First-principles data

Compound, Space group, System, Theory, Remark, Result
"bare Si(100), with buckled dimers (p(2×2))", -, "C atom (bonded to 3 H and C) of intact adsorbed EtCOOH, coverage 0.85 per nm²", r2SCAN ΔSCF on r2SCAN+rVV10 geometries, not checked against measurements, core-level C 1s binding-energy shift (relative to C bonded to 3 H and C in gaseous EtCOOH) -1.32 eV; initial-state part of the C 1s shift (relative to C bonded to 3 H and C in gaseous EtCOOH) 0.26 eV; final-state (screening) part of the C 1s shift (relative to C bonded to 3 H and C in gaseous EtCOOH) -1.58 eV
ZnInGaO4, R3m, "substitutional tantalum on the zinc site (Ta_Zn), ordered host, 1×10²⁰ defects per cm³ in charge state +3, at 300 K, within the RTA, excluding free-carrier scattering", r2SCAN + T-matrix and Boltzmann transport, "this method missed its lab check on dopants that give free carriers; the defect's scattering is probably a little low; the real, disordered material conducts heat much less well", phonon frequency f_50 at 50% of the accumulated κph 1.3 THz; mean free path below which phonons carry 50% of the heat 300 nm
aqueous [VF5(H2O)], -, "octahedral, singlet", B3LYP-D4/C-PCM with no outer waters, -, O–H distance for the bond involving the most positive hydrogen atom 0.974 Å; ZPE 96.6 kJ mol⁻¹; coordination number of vanadium 6
W(110) (clean surface), -, "tetrakis(dimethylamido)molybdenum adsorbed on a full inhibitor layer of bis(dimethylamino)dimethylsilane (bound by SiMe2(NMe2)2 → SiC4H12N* + C2H6N*; 1.3 per nm²), less one molecule per cell,, in-plane cell area 1.48 nm²", transition-state theory on optB88-vdW//r2SCAN+rVV10, "not checked against measurements; the inhibitors move aside, over an unknown barrier; with estimated vibrations", "Arrhenius E_des for intact molecular desorption at 250 °C 2.69 eV; 150 °C rate constant for desorption as the intact molecule, as log10(k/s⁻¹) -8.9; 250 °C rate constant for desorption as the intact molecule, as log10(k/s⁻¹) -2.8; 350 °C rate constant for desorption as the intact molecule, as log10(k/s⁻¹) 1.4"